Calculated properties

Calculations on free-standing TiO₂(100) (α-PbO₂-type parent phase, Pbcn, No. 60, thickness of 2 cation layers) (pristine surface, indexed using lattice parameters 4.5, 5.5 and 4.9 Å) with one-shot HSE06 on r2SCAN+rVV10 orbitals and geometries (remark: not checked against measurements; these methods wrongly put other TiO2 phases below rutile) yield an energy of the parent bulk crystal relative to bulk rutile (P42/mnm) of -8.7 meV per cation.